DFT results

wurtzite GaN in P63mc, Mg on Ga's site next to P on N's site, charge 0, spin 1/2, about C3v symmetry, nucleus: Ga with 4 N at 1.94 to 1.95 Å, 4.6 Å from the atom with the most spin, mean of 6 alike by PBEsol on HSE06 geometries => C_Q(⁶⁹Ga) 2.47 MHz, net spin within the atom's Voronoi cell 0.001 electrons
beta-Ga2O3, defect pair of Ga-site Li and O-site S (Li_Ga–S_O), charge -1, spin 1/2, on the Ga site with 4 O at a mean 1.84 Å and the O site with 3 Ga at a mean 1.91 Å, about Cs symmetry, nucleus: Ga with 4 O at 1.79 to 1.88 Å, 3.36 Å from the atom with the most spin, mean of 2 alike by PBEsol on HSE06 geometries (remark: this charge is never the stable one) => C_Q(⁶⁹Ga) 22.0 MHz, net spin within the atom's Voronoi cell -0.001 electrons